Simulation summary

[DFT (r2SCAN)] m-hafnium oxide, Ba-for-Hf substitution adjacent to an In-for-Hf substitution (BaHf–InHf): metastable transition level above valence band (-2/-3) = 1.39 eV